Simulation summary

Within r2SCAN, a neutral missing Cu atom in CuZr$_3$S (space group Cmcm) is found to have a change in net magnetic moment per vacancy of 0.00 μ_B.
Neutral Vac(Cu) in CuAl2SnSiAs5 (space group P1) was studied in r2SCAN, where its change in net magnetic moment per vacancy equals 0.00 μ_B.